sphalerite zinc(II) selenide, Si-on-Se substitution, defect conc. 1E20/cm³, zero charge, 2 unpaired e⁻ by r2SCAN + T-matrix and Boltzmann transport (remark: this method missed its lab check; leaves out scattering by the defect's spin or reorientation; rough, as its electronic state depends on the k-points) → mean phonon-defect scattering rate τ⁻¹ at 0.5 THz from the mass perturbation V_M alone 0.010 ns⁻¹, mean phonon-defect scattering rate τ⁻¹ at 1 THz from the mass perturbation V_M alone 0.18 ns⁻¹, mean phonon-defect scattering rate τ⁻¹ at 1.5 THz from the mass perturbation V_M alone 1.1 ns⁻¹, mean phonon-defect scattering rate τ⁻¹ at 2 THz from the mass perturbation V_M alone 5.5 ns⁻¹, mean phonon-defect scattering rate τ⁻¹ at 3 THz from the mass perturbation V_M alone 14 ns⁻¹